Simulation summary

Crystal & Space group & Case & Functional & Formation energy [eV per atom] \\
\hline
CoNi & P-6m2 & - & r2SCAN & 0.01 \\
K3La(O2)3 & P63/mmc & no spin & r2SCAN & -1.52 \\
GaWCl6 & Pm & - & r²SCAN+D4 & -1.18 \\
Li2CuSi & F-43m & - & PBE & -0.29 \\
C3H6P2O3 & Pmn21 & - & r²SCAN+D4 & -0.47 \\
TaPtB & Cmcm & - & PBE & -0.74 \\
C1b MgAgAs & - & no spin & r2SCAN & -0.26 \\
MgCoGe2 & Cmcm & - & r2SCAN & -0.12 \\
CoZn2Al2 & I4/mmm & - & r2SCAN & -0.16 \\
Ta2ReB2 & P4/mbm & no spin & PBE & -0.70 \\
LiMgPt2 & I4/mmm & - & r2SCAN & -0.74 \\
Li2Fe2MoO5 & P-1 & - & r²SCAN+U & -1.85 \\
RbMnCrSe2 & P3m1 & - & r2SCAN & -0.92 \\
OsTa3Se2 & P4mm & - & r²SCAN+rVV10 & -0.43 \\
KNi6N2 & Fd-3m & - & r²SCAN+rVV10 & 0.12 \\
BaPtGa & P213 & - & r2SCAN & -0.92 \\
OsP4 & P-1 & no spin & r2SCAN & -0.28 \\
melilite-type Sr2CoGe2O7 & - & - & r2SCAN & -2.29 \\
KNaEuNbO5 & P4/nmm & - & r2SCAN & -2.76 \\
LaPtBiSb & P4/nmm & - & r2SCAN & -0.92 \\
NbVC2 & I41/amd & - & r2SCAN & -0.52 \\
Rb2KAu7 & R3m & - & r2SCAN & -0.26 \\
chalcopyrite CuBS2 & - & - & PBE & -0.35 \\
CeNbN3 & P21/m & - & r2SCAN & -1.44 \\
SrEr2O4 & Pnma & - & HSE06 & -3.50 \\
Cs3Lu2Br9 & P-3m1 & - & PBE & -1.87 \\
Tl3As & Pm-3m & - & r2SCAN & 0.09 \\
O3N2H6S & R3 & - & r²SCAN+D4 & -0.72 \\
CsPrS2 & P63/mmc & - & PBE & -1.81 \\
Cs4Ni2Co2O9 & P-3m1 & - & r2SCAN & -1.29 \\
MnRuRhGe & P4/nmm & - & r2SCAN & -0.46 \\
Cs3AgCoO4 & C2/m & - & r2SCAN & -1.23 \\